First-principles data

With ωB97X-D3(BJ), we obtain for the gas-phase reaction MoOCl4 + SiH3OSiOSiH3 → MoO(SiCl(OSiH3)2)Cl3 (second reactant: a molecular model of a twofold Si, which is a silylene; surface modeled: silica) a Hirshfeld charge on the Mo in the product of 0.70 e and a Hirshfeld charge on the Si at the reaction site in the product of 0.37 e.